| formula | symmetry | case | theory | average Si–O bond length over 2 bonds to the defect Si [Å] |
|---|---|---|---|---|
| monoclinic ZrO2 | P21/c | Si on Zr's site next to a vacancy of O, charge -1, at a 3-fold site of O, C1 symmetry | PBEsol at r2SCAN's lattice | 1.722 |